First-principles data

| compound | case | functional | bond order (Mayer) of the additional H···Al bonding interaction between the reactants | net Hirshfeld charge on the first reactant moiety [e] |
|---|---|---|---|---|
| gas-phase ZrH2F2···AlH3 adduct formed prior to ligand exchange to ZrH3F and AlH2F | singlet spin state | ωB97X-D3(BJ) | 0.68 | -0.10 |